Calculated properties

We ran GW (G₀W₀@LDA) on CdBe₂N₂ (P3̄m1, #164) and found that its calculated band gap is 2.51 eV.